Computed values

* Ca2Al2SiO7(001) slab [No. 4], top layer O, then CaSiO: r2SCAN surface energy 1.76 J/m²
* In2O(PO4) [No. 2], F incorporated on the O sublattice, site 2i at 0.26 0.99 0.04, in the growth that favours it most: r2SCAN with HSE06 band edges formation energy with Fermi level in mid gap -0.64 eV